First-principles data

[LAK on r2SCAN geometries] a-InGaZnO4 (cooling rate 3 K/ps), H atom (neighbours Zn at 1.54 Å (which has 3 O); nearest O at 2.39 and 2.63 Å) at interstitial H (charge -1; as H on metal; nearest metals Zn at 1.5 Å, Ga at 2.5 Å, Ga at 2.7 Å, In at 2.9 Å and Ga at 3.0 Å) (remark: such values missed their lab check, which had only other elements; a learned potential made the glass; usually not the lowest form at this charge; includes a lasting rearrangement of the glass): quadrupole coupling C_Q of ²H = 0.079 MHz, field-gradient asymmetry η = 0.07